First-principles data

the reaction [Ag(NH₂OH)(H₂O)₃]⁺ + NH₂OH ⇌ [Ag(NH₂OH)₂(H₂O)]⁺ + 2 H₂O in water (ligand, in any protonation state: hydroxylamine) was studied in LC-ωPBE-D3(BJ)/SMD//B3LYP-D4 with no outer waters (remark: the same calculation in ωB97M-V/SMD missed its lab check; the method's mean absolute error on like measurements is 8.8 log units), where its log stability constant (log₁₀ K) at 25 °C equals 4.5.

Within PBEsol with a finer k-mesh on r²SCAN+rVV10 geometries, a shorted capacitor of polar (Pca21) Hf0.5Zr0.5O2 (001) between W(110) electrodes (8 cation planes thick, ordered alloy, bcc W strained to fit the film, abrupt single-domain model, polarization counted from cubic fluorite, with 1/2 O added for each outermost cation at its top interface, polarized toward the top interface) (remark: not checked against measurements; includes any change in the interface's reconstruction) is found to have a formation energy of the O-rich interface from the stoichiometric one, referenced to O₂ at 0 K without correction of -4.01 eV per O added.

Within r²SCAN+rVV10, a shorted metal-ferroelectric-metal structure of Pca2_1 ZrO₂(001) with Ag(111) as top and bottom electrodes (8 cation planes thick, fcc Ag strained to fit the film, abrupt single-domain model, polarization counted from cubic fluorite, planes counted from the interface that the polarization points away from) (remark: not checked against measurements; the electrode is strained by up to 5.3%) is found to have a mean net Bader charge on the cations of cation layer 7 of 2.68 e and a mean net Bader charge on the cations of cation layer 8 of 2.51 e.

Within rev-vdW-DF2 with HSE06 band edges, interstitial O in beta-Si3N4 (P63/m) (with the pure elements as reservoirs) (remark: a lower state may be missing; not checked against measurements) is found to have a defect formation energy with EF halfway between the VBM and CBM of 0.40 eV and a stable charge state q at midgap EF of -2 e.